ordered Ga₀.₈₇₅Al₀.₁₂₅N(21-30) surface [P3m1] by r²SCAN => surface formation energy 2.0 J m⁻²